{"compound": "Sc5SnBi4", "space_group": "I4/m", "method": "PBEsol", "softest optical mode frequency at q = 0 (negative if unstable) [cm⁻¹]": 46.79}
{"compound": "trigonal AcCuTeO₆", "space_group": "No. 149", "method": "PBEsol", "softest optical mode frequency at q = 0 (negative if unstable) [cm⁻¹]": 99.98}